{"formula": "Si", "case": "nearest-neighbor Au_Si–N_Si pair, in its lowest form at each charge", "xc": "HSE06 hybrid DFT", "remark": "the spin is unsure", "lowest eigenvalue of the elastic dipole tensor in charge state 0 (positive for lattice expansion) [eV]": -15.7, "middle principal value of the elastic dipole tensor Pij at q = 0 (positive = expands the crystal) [eV]": -15.7, "largest eigenvalue of the defect force-dipole tensor at charge 0 (positive when the defect expands the lattice) [eV]": -1.6}
{"formula": "a-GaZnO (Ga:Zn = 1:5)", "case": "O atom (bonded to 4 Zn at 1.96 to 2.12 Å), defect-free, quenched sample 4", "xc": "r2SCAN meta-GGA", "remark": "such values missed their lab check; a learned potential made the glass", "¹⁷O QCC (C_Q) [MHz]": 3.49, "ηQ": 0.27}